## an NbOI2-type monolayer of NbOCl2, at +2% biaxial strain, in a form with no polar shift, on the polar form's lattice
PBEsol results
remark: not checked against measurements
total energy with respect to the polar structure: 148.17 meV per 8-atom cell

## an NbOI2-type monolayer of NbOBr2, at +2% biaxial strain, in a form with no polar shift, on the polar form's lattice
r²SCAN results
remark: not checked against measurements
total energy with respect to the polar structure: 182.80 meV per 8-atom cell